Simulation summary

Calculations on InSc₂Mg (P4/mmm) with LDA yield a density of electronic states g(E) within roughly 0.2 eV on either side of the Fermi level of 0.865 states/eV per atom and a mean Fermi speed of 2.646 10⁵ m/s.
With PBEsol, we obtain for ordered Al₀.₈Ga₀.₂Sb₀.₈As₀.₂ (Imm2) a lowest ω_opt(Γ) (< 0 if imaginary) of 47.56 cm-1.
Calculations on Nb3VGa2C2 (P3m1) with SevenNet-0 (machine-learned potential) yield a bulk modulus B of 166 GPa.
With rVV10, we obtain for SnSTe (P6₃mc) a length of lattice vector a of 3.997 Å, a c lattice constant of 12.03 Å, a ρ_calc of 5.553 g cm⁻³ and a mean distance to the closest neighbouring atom of 2.812 Å.